1. InBe₂N₂Cl in P6̄m2, on the lattice of Be2YN2Cl: DFT-PBE mean nearest-neighbour (NN) spacing 2.009 Å, average nearest-neighbor distance at the 6-coordinate In site 2.387 Å
2. ordered ZrSi₀.₅Ge₀.₅ in Pmmm, on the lattice of Ti2SiGe: DFT-PBEsol mean nearest-neighbour (NN) spacing 2.615 Å, average nearest-neighbor distance at the 12-coordinate Zr site 2.774 Å
3. VSi₃ in Pm3̄n, on the lattice of VGe3: DFT-PBEsol mean nearest-neighbour (NN) spacing 2.578 Å, average nearest-neighbor distance at the 14-coordinate Si site 2.910 Å
4. ordered Hf₀.₅Zr₀.₅Br₄ in P2, on the lattice of HfZrCl8: PBE+D3(BJ) mean nearest-neighbour (NN) spacing 2.524 Å, average distance from the Br site to the atoms in its nearest-neighbour shell 2.618 Å
5. HfSeTe in P3̄m1, on the lattice of MoSeTe: PBE+D3(BJ) mean nearest-neighbour (NN) spacing 2.687 Å, average nearest-neighbor distance at the 6-coordinate Hf site 2.740 Å
6. CuNiCo in I4mm, +2% biaxial strain in the (100) plane, other dimensions held: DFT-PBEsol mean nearest-neighbour (NN) spacing 2.444 Å, d_min(Co–first shell) 2.434 Å, maximum first-shell Co–neighbour separation r_max 2.563 Å
7. Hg₂Cd₅SeTe₆ in Imm2, +3% biaxial strain in the (001) plane, other dimensions held: DFT-r2SCAN mean nearest-neighbour (NN) spacing 2.843 Å, d_min(Te–first shell) 2.881 Å, maximum first-shell Te–neighbour separation r_max 2.911 Å
8. CoIrRuTa in Pmmm, +3.6% uniaxial strain along [010], other dimensions held: DFT-PBE mean nearest-neighbour (NN) spacing 2.712 Å, d_min(Co–first shell) 2.712 Å, maximum first-shell Co–neighbour separation r_max 2.768 Å